Computed values

crystal & case & method & remark & result \\
\hline
Ga at the Si site near the Si$_3$N$_4$-on-Al$_{0.25}$Ga$_{0.75}$N polar-face interfaces & 2.8 Å into the amorphous Si3N4 from interface 2, the N face, (000-1), of Al0.25Ga0.75N against Si3N4, at a site bonded to 4 N & TASK & one site in one model; a metastable level in HSE06; not converged with the cell's size; the same calculation in HSE06 missed its lab check & 0/-1 trap level above the Al$_{0.25}$Ga$_{0.75}$N valence band edge 1.09 eV \\
interstitial O atom near the interface of Al$_2$O$_3$ with Al$_{0.25}$Ga$_{0.75}$N(0001) & 0.9 Å into the amorphous Al2O3 from interface 1, the Ga face, (0001), of Al0.25Ga0.75N against Al2O3, bonded to 3 Al at charge +1, bonded to 3 Al at charge -2 & r2SCAN & one site in one model; the glass itself may hold the carrier; the defect moves or rebonds away from this site; its depth differs with its charge; the same calculation in HSE06 missed its lab check & +1/0 trap level above the Al$_{0.25}$Ga$_{0.75}$N valence band edge 0.20 eV \\
Al at the Si site near the SiO$_2$-on-Al$_{0.25}$Ga$_{0.75}$N polar-face interfaces & 5.7 Å from the N-face Al$_{0.25}$Ga$_{0.75}$N (000-1) interface (interface 2) into the amorphous SiO$_2$, bonded to 4 O & TASK & one site in one model; one charge is only metastable; includes a wider rearrangement of the stack; involves a charge at which the stack's own anions bond to each other; not converged with the cell's size; the same calculation in HSE06 missed its lab check & +2/0 trap level above the Al$_{0.25}$Ga$_{0.75}$N valence band edge -0.29 eV \\